According to DD-PBE0 on HSE06 geometries, F on O's site next to Lu on Hf's site in monoclinic HfO2 (P21/c) (charge -1, spin 1/2, on the O site with 3 Hf at a mean 2.08 Å, about C1 symmetry, nucleus: Lu with 6 O at 2.14 to 2.32 Å and 1 F at 2.23 Å, part of the defect, 4.22 Å from the atom with the most spin) has a local spin population from Voronoi analysis of 0.000 electrons.